| formula | space group | case | method | remark | result |
|---|---|---|---|---|---|
| Ca3BN3 | P4/mmm, tetragonal | gap: HSE06, wavelength: 589, thickness: 500 | an independent-particle absorption spectrum (r2SCAN, shifted to HSE06's gap) | - | calculated energy of the absorption threshold above the fundamental gap 0.92 eV; index of refraction n for 589 nm light 2.40; Δn at 589 nm 0.497 |
| HfO2: monoclinic HfO2 with 1 Ti added, and 1 Hf and 1 O removed, structure aee370 | - | - | Our DFT code (PBEsol) | - | energy relative to the starting structure -0.41 eV |
| Cu: the Cu(111) surface with 1 Cl, 2 Cu and 1 S added, structure 9f0026 | - | - | Our DFT code (PBEsol) | - | energy relative to the starting structure 0.43 eV |
| BiTiO3Cl | C2/m | - | HSE06 | - | calculated Eg (direct) 4.07 eV |
| diamond NV⁻ center under an applied strain of (−0.3, −0.3, 0)% | - | - | r2SCAN with broken-symmetry determinants | - | energy of the singlet state above the triplet 0.29 eV |
| ClSi–SiCl dimer structure | - | - | Quantum ESPRESSO (PBE, equivalent core) | - | Si 2p XPS shift of the right-hand atom 0.72 eV |
| (2/3 CH3 + 1/3 NH2)/Ge(111) (ε = +0.5%) | - | - | VASP (PBE) | counted from the hydrogen-terminated face | surface stress change Δτ -0.253 N/m |
| MnCo2Ge | Fm-3m, cubic | - | r²SCAN | - | volume per atom 11 A^3/atom |
| AlMg3P3 | P2_1/c, monoclinic | - | r²SCAN | - | ΔHf -0.8 eV/atom |
| Pd2ScY | Fm-3m, cubic | - | r2SCAN+rVV10 | - | ΔHf -0.9 eV/atom |
| Tl2AlSe2Br | I-4m2 | - | HSE06+D3 | - | magnetic moment per atom 0.0 Bohr magnetons per atom |
| K3Ag3As2 | R-3m | - | HSE06 | - | calculated bandgap 1.6 eV |
| calcium gallate | P2_1/m, monoclinic | - | r²SCAN | - | calculated bandgap 4.1 eV |
| CuMo6S8 | P1 | - | r²SCAN | - | volume per atom 18 A^3/atom |
| Rh2CaB2(101) surface | Fddd, orthorhombic | - | r²SCAN | - | specific surface energy 1.6 J/m^2 |
| SrNdThAl6 | P6mm | - | r²SCAN | - | volume per atom 25 A^3/atom |
| HF in the presence of O=C(O)CCl at 20000 Pa and 170 °C | - | - | B3LYP-D3(BJ) | the pressure is the additive's, beside 1,000 Pa of HF | ETS (additive-assisted, on oxide) 0.21 eV |
| Tc2ThSi2 | I4/mmm, tetragonal | - | r²SCAN | - | ΔHf -0.7 eV/atom |
| GaAs:Zn ([Zn] = 10^19.3 cm⁻³, growth temperature 900 °C, anion share 1) | - | - | VASP (PBEsol with hybrid band edges) | in holes, at the solubility limit | log10 of the doping limit in cm⁻³ 19.94 |
| GaNi2Mg(111) surface | Fm-3m, cubic | no spin | r²SCAN | - | specific surface energy 1.6 J/m^2 |
| Pt4LaB4 | P4_2/n, tetragonal | - | a learned potential, on a structure that the potential relaxed and DFT didn't | - | volume after relaxation with a machine-learning interatomic potential instead of DFT 13.57 A^3/atom; MLIP formation energy (MLIP-relaxed structure, no DFT relaxation) -0.455 eV/atom; energy relative to competing phases from a machine-learning potential, on a geometry optimized with the potential but not with DFT 112 meV per atom |
| Zn-doped GaN | - | - | VASP (PBE) | - | transition level referenced to the VBM 0.2898 eV; hole capture barrier ΔEb 0.208 eV; log₁₀ of the hole capture coefficient Cp -6.48 cm³/s; deep-level transient spectroscopy (DLTS) peak temperature 142 K |
| IrCa2(110) surface | Fm-3m, cubic | - | PBE | - | specific surface energy 0.7 J/m^2 |
| ThUAl6 | P-6m2 | - | PBE | - | volume per atom 20 A^3/atom |